Q: What does DFT-r2SCAN give for the point defect N_{O} (site 1 of 2) in ZrHfSi₂O₈ (I-4, no. 82) (substitution level 1/16)?
A: The cell spin magnetic moment is 1 Bohr magnetons and the largest single-site spin moment (m_max) is 0.543 Bohr magnetons.

Q: What does MACE-MPA-0 (machine-learned potential) give for the (111) surface of L12 TiNi3 (Pm-3m) (6.2 Å film)?
A: The E_surf is 1.91 J m⁻².